When Ti4PbSiC2 (P-6m2) is calculated with HSE12s, the lowest optical phonon at the zone centre (negative if imaginary) is 63.26 cm⁻¹.
When LiCa2AgCl6 (R3) (at 1 GPa) is calculated with N12, the volume is 23.4 Å³/atom.
When Ba2ZnF6 (I4/mmm) is calculated with HSE06, the computed smallest direct gap is 8.083 eV and the median energy of the optical transitions is 16.11 eV.
We ran HSE06 on Mg5BeS3Se3 (P3m1) and found that its computed smallest direct gap is 3.862 eV.
We ran PET-MAD-S 1.6 (machine-learned potential) on In4GaAlSb6 (Cm) and found that its shear modulus (Hill average) is 23.25 GPa, its Young's modulus (Hill average) is 59.44 GPa, its Poisson's ratio (Hill average) is 0.278, its Vickers hardness (empirical estimate) is 3.510 GPa, its longitudinal speed of sound in a polycrystal is 3.744 km/s and its transverse speed of sound in a polycrystal is 2.075 km/s.
We ran HSE06 on Ti2MoGe6 (C222) and found that its density of states within about 0.2 eV of the Fermi level is 0.243 states/eV per atom.
When Mg2HfZrN4 (P2/m) (-1% biaxial strain in the (001) plane) is calculated with PET-OMAD-S+D3(BJ) (machine-learned potential), the volume is 10.7 Å³/atom.
When V2RhPd (P4/mmm) is calculated with HISS, the lowest optical phonon at the zone centre (negative if imaginary) is 90.12 cm⁻¹.
We ran r2SCAN on Mg3CoAu2 (P4/mmm) and found that its bulk modulus is 98 GPa.
When RuIr3Co4 (C2/m) (spins parallel) is calculated with PBEsol, the lattice constant a is 16.59 Å, the lattice constant b is 2.620 Å, the lattice constant c is 4.538 Å, the density is 15.45 g/cm³ and the mean distance to the nearest neighbour is 2.550 Å.
We ran MS2 on a sheet of Ga4TeSeS2 (-0.75% uniaxial strain along a shortest lattice vector) (remark: doubtful) and found that its electron effective mass is 0.35 m_e.
We ran HSE12s on YCu2Sn2 (P4/nmm) (+1% biaxial strain in the (001) plane) and found that its energy relative to the unstrained cell is 1.561 meV/atom and its mean in-plane stress, positive in tension is 1.199 GPa.
We ran PBEsol on Ag3AuSb4Te4 (P1) (P1 order) and found that its density of states within about 0.4 eV of the Fermi level is 0.302 states/eV per atom and its energy relative to the Cm order is -0.227 meV/atom.
We ran N12 on Sc2Al3P3S3 (Pmm2) and found that its formation energy is -0.90 eV/atom.
When Ti4FeRh (P4/mmm) (-1.5% uniaxial strain along [110]) is calculated with PBEsol, the volume is 14.2 Å³/atom.
When Co2NiPt2 (R3m) is calculated with r2SCAN, the computed band gap is 0.00 eV.